DFT results

cyclic adsorbate cyclo[CCHCH2CHCHCHCHCH] on a Rh(100) slab
functional: rev-vdW-DF2
shortest bond from adsorbate C to surface Rh: 2.07 Å
longest C-C bond length within the adsorbate: 1.54 Å